formula, space group, case, functional, remark, result
"native oxide of Co metal (wurtzite CoO(0001) model, 5.7 bridging OH groups per nm²)", -, "reaction O-H* + HfCl4 → O-HfCl3* + HCl at a full inhibitor layer of aniline (bound by aniline + OH* → C6H6N* + H2O; 3.6 per nm²), less one molecule per cell,, 1.40 nm² surface unit cell, gas-phase pressure of 10 Pa", transition-state theory on r²SCAN+rVV10, "not checked against measurements; from a constrained structure, not a true saddle; the true top may be higher; with estimated vibrations", "Arrhenius parameter Ea for the rate constant from the adsorbed state at 250 °C 1.10 eV; log₁₀ of the Arrhenius prefactor for the surface reaction starting from the adsorbed state, in s⁻¹, at 250 °C 13.1; log10(k/s⁻¹) from the adsorbed state at 250 °C 2.6; log10 of the reactive sticking coefficient at 250 °C 0.0"
a-InGaO (In:Ga = 2:1), -, "O atom (bonded to 4 In at 2.12 to 2.45 Å), defect-free, melt-quenched sample 1", r²SCAN, such values missed their lab check; a learned potential made the glass, C_Q (e²qQ/h) of ¹⁷O 3.19 MHz; electric-field-gradient (EFG) asymmetry η 0.30
Al(CH3)2Cl adsorbed on Rh(211), -, -, optB88-vdW//rev-vdW-DF2, "the same calculation in rev-vdW-DF2 missed its lab check; some starts fell apart, so it may be short-lived", "adsorption energy, with more negative values meaning stronger binding -2.47 eV; formation energy (reference phases: Al(s), CH₄(g), HCl(g), H₂(g)) -2.54 eV"
(CH₃)₃CNH(ads) on Mo(110), -, -, rev-vdW-DF2, -, Bader charge on the adsorbate (net) -0.55 e; work function shift on adsorption at 1 adsorbate per 1.12 nm² -0.74 eV; largest harmonic frequency of the adsorbed species 3239 cm-1
gas-phase reaction Bi(NMe2)2 → Bi(NMe2) + NMe2, -, -, a collision-limit estimate on PBE0-D3(BJ), not checked against measurements; a ground state's spin is unsure, upper-limit estimate of log10(k∞ / s⁻¹) at T = 200 °C 5.6; upper-limit estimate of log10(k∞ / s⁻¹) at T = 300 °C 8.0; upper-limit estimate of log10(k∞ / s⁻¹) at T = 400 °C 9.7
α-Si₃N₄, "P31c, no. 159", "Ba incorporated on the Si sublattice, substitutional on Wyckoff letter c (multiplicity 6), nitrogen coordination number 4, mean neighbour distance 1.74 Å", DD-RSH-CAM, this charge state isn't settled, "Ba–N nearest-neighbour bond length for charge +1 2.52 angstrom; Ba off-site displacement, q = +1 2.33 angstrom; Ba–N nearest-neighbour bond length for charge 0 2.53 angstrom; Ba off-site displacement, q = 0 2.28 angstrom; Ba–N nearest-neighbour bond length for charge -1 2.54 angstrom; Ba off-site displacement, q = -1 2.30 angstrom"
Σ33 (714)[11-2] symmetric tilt grain boundary in rock-salt TiN, -, -, GGA-PBEsol, not checked against measurements, grain boundary energy 2.536 J m-2
rock salt MgO, -, "Cd incorporated on the Mg sublattice, BTE-RTA at 300 K, neutral defect density of 1e20 cm^-3", PBEsol (partly with r²SCAN force constants) + T-matrix and Boltzmann transport, the same calculation in r2SCAN missed its lab check, phonon frequency at 50% cumulative lattice thermal conductivity 6.8 THz; phonon mean-free-path threshold below which 50% of heat conduction occurs 22 nm
amorphous InGaZnO4, -, "Zn atom (with a share of the trapped electrons; neighbours O at 1.92, 1.96 and 2.01 Å; nearest metal In at 2.63 Å; 2.15 Å from the defect) at an O vacancy holding one H (charge -1; as H on metal; the missing O was bonded to 2 In and 1 Zn; nearest metals In at 1.9 Å, Zn at 2.2 Å, In at 2.2 Å, Ga at 3.3 Å and Ga at 3.6 Å)", r²SCAN, "a learned potential made the glass; it may ionize in a larger cell; metals trap two of the electrons, and in HSE06 such forms are almost never as stable as charge +1; includes a lasting rearrangement of the glass", s-electron gain inside the atomic sphere vs. the same atom with no defect 0.07
"methylated amorphous SiO₂ as a model for SiOCH, with 2.8 Si–CH₃ nm⁻² and 1.4 OH nm⁻²", -, "reaction [C2H3O2]* + Hf(NMe2)4 → NMe2* + [C2H3O2]Hf(NMe2)3 (Hf(NMe2)4 = tetrakis(dimethylamido)hafnium) at a full inhibitor layer of acetic acid (bound by AcOH + OH* → C2H3O2* + H2O; 0.7 per nm²), slab cell with a surface area of 1.45 nm²", r²SCAN+rVV10, not checked against measurements; a higher saddle may lie on the way; an unconfirmed saddle; one patch of a glass that a learned potential made; the slab may have a lower form, TS energy relative to separated reactants 0.21 eV; activation energy Ea referenced to the adsorbed state 1.01 eV
gas-phase reaction Al(nBu)Cl2 → AlCl2 + nBu, -, -, r²SCAN-D4//PBE0-D3(BJ), not checked against measurements, "bond dissociation enthalpy, ΔH_298 307.0 kJ/mol"
aqueous cleavage of the Ge-S bond of Ge(OH)3-SGeH3 (a cluster model of sulfur-passivated germanium) by OH⁻, -, "extra explicit waters: 3, etchant: 1 M, mechanism: associative", PBE0-D3(BJ)/SMD//B3LYP-D4, this method missed its lab check, "largest free energy barrier at 25 °C measured from the reactants or any preceding minimum 48.8 kJ/mol; log₁₀(k_TST/s⁻¹) per bond (25 °C, [etchant] = 1 M) 4.2"
the transition state of the gas-phase protolysis IrF6 + HCOOH → Ir(HCOO)F5 + HF, -, quartet path, ωB97X-D3(BJ), -, distance between the H and F atoms of the bond being made 0.94 angstrom; Mayer bond order of the incipient H···F bond 0.91
Si₃Ge (space group P-4m2) in which Ga replaces 2.08% of the Ge atoms (2.5×10²⁰ cm⁻³), -, "ordered alloy, neutral dopants in a periodic supercell, undoped r2SCAN lattice parameters, without SOC", TASK on r²SCAN geometries, not checked against measurements, impurity scattering potential for holes (rms matrix element times cell volume) at q = 0.40 Å⁻¹ and 0.08 eV from the valence band edge 220 eV Å³
amorphous InGaZnO_x (In/Ga/Zn molar ratio 2/1/1), -, "In atom (bonded to 5 O; to 6 O without the defect; 3.41 Å from the defect) at an O vacancy holding one H (charge -1; as H on metal; the missing O was bonded to 2 In and 1 Ga; nearest metals In at 1.9 Å, Ga at 2.1 Å, In at 2.3 Å, Zn at 2.7 Å and Zn at 3.2 Å)", r²SCAN, "such values missed their lab check, which had only other elements; a learned potential made the glass; it may ionize in a larger cell; metals trap two of the electrons, and in HSE06 such forms are almost never as stable as charge +1", ¹¹⁵In quadrupole coupling C_Q (eQV_zz/h) -268 MHz; electric-field-gradient (EFG) asymmetry η 0.10
Al(CH₃)₂Cl + Zn(C₂H₅)₂ → Al(C₂H₅)(CH₃)Cl + Zn(C₂H₅)(CH₃) (gas-phase ligand exchange), -, -, collision-limit rate theory on r²SCAN-D4//ωB97X-D3(BJ), "not checked against measurements; no saddle was found, and the real rate may be far lower", "log10 k∞ at 100 °C (upper limit, k∞ in cm³ molecule⁻¹ s⁻¹) -9.6; log10 k∞ at 200 °C (upper limit, k∞ in cm³ molecule⁻¹ s⁻¹) -9.6; log10 k∞ at 300 °C (upper limit, k∞ in cm³ molecule⁻¹ s⁻¹) -9.6; log10 k∞ at 400 °C (upper limit, k∞ in cm³ molecule⁻¹ s⁻¹) -9.6"
an isolated pair of neutral Rb and Nb atoms, -, "lowest electronic state found, relative to the separate atoms", scalar-relativistic CCSD(T), "not checked against measurements; less sure, as one determinant describes the pair poorly", interaction energy at a separation of 2.2 Å 1.429 eV; interaction energy at a separation of 2.4 Å 0.525 eV; interaction energy at a separation of 2.6 Å -0.104 eV; interaction energy at a separation of 2.8 Å -0.545 eV
monoclinic HfO₂(1̄11) after fluorination to a coverage of 18.3 F/nm², -, "one impact of a neutral 35 eV Ar atom, incident along the normal, on a line that passes 1.14 Å from F 1.0 Å above the top and 1.30 Å from Hf 0.5 Å below the top, slab at 0 K, at the moment of the greatest force on the projectile", r²SCAN+rVV10 on r²SCAN geometries, "not checked against measurements; one trajectory, not a mean", potential energy change ΔE_pot from the resting slab and far-off projectile 7.10 eV
a shorted capacitor of tetragonal (P4mm) PbTiO3 (001) between TiN(001) electrodes, -, "16 cation planes thick, ending in TiO2 below and PbO above, rock-salt TiN strained to fit the film, abrupt single-domain model", RPBE on r²SCAN+rVV10 geometries, "not checked against measurements; the electrode is strained by up to 8.1%; sensitive to the k-mesh; carriers spilled into the film in r2SCAN+rVV10, so barriers and fields reflect a pinned band edge, not the interface; such voltages were far off in lab checks, mostly with the wrong sign", "built-in bias Vbi (TE minus BE electron barrier, D = 0) 0.02 V"
the gas-phase dissociation SnMe(OMe)3⁺ → SnMe(OMe)2⁺ + OCH3, -, -, ωB97M-V//ωB97X-D3(BJ), not checked against measurements, fragmentation energy at 0 K 1.30 eV
Σ43 (335)[1-10] symmetric tilt grain boundary in rock-salt TiC, -, -, RPBE, not checked against measurements, ideal work of separation 4.30 J m-2
(001)-oriented SrRuO₃/P4mm-BaTiO₃/SrRuO₃ heterostructure with SrO-terminated electrodes under short-circuit boundary conditions, -, "17 cation planes thick, ending in TiO2, cubic perovskite SrRuO3 strained to fit the film, abrupt single-domain model, with Zr in place of all the outermost cations at its top interface, at the bottom electrode", TASK on r²SCAN+rVV10 geometries, "the same calculation in r2SCAN+rVV10 missed its lab check; a band edge is near the Fermi level in r2SCAN+rVV10, so carriers may spill into the film; includes any change in the interface's bonding", electron barrier change ΔΦn upon polarization switching (away from the electrode minus toward it) 1.05 eV
BCl₃ on the unpassivated (101̄0) face of wurtzite ZnO, -, molecularly adsorbed at 0.75 per nm², ωB97M-V//r²SCAN+rVV10, "not checked against measurements; at best metastable, as a reacted form is lower in r2SCAN+rVV10", Ead (negative values indicate attraction to the surface) -2.78 eV
bare Ir(111), -, "reaction Cu(acac)2 → Cu(acac)* + acac* (dissociative adsorption), 1.02 nm² cell", transition-state theory on r²SCAN+rVV10, this method missed its lab check on barriers; a higher saddle may lie on the way; a lower path may exist; crowded by its periodic images; the saddle covers only a later part of the step, "log10 kIS→TS (k in s⁻¹, IS = start of the path) at 100 °C 11.4; log10 kIS→TS (k in s⁻¹, IS = start of the path) at 200 °C 11.6; log10 kIS→TS (k in s⁻¹, IS = start of the path) at 300 °C 11.8; log10 kIS→TS (k in s⁻¹, IS = start of the path) at 400 °C 11.9"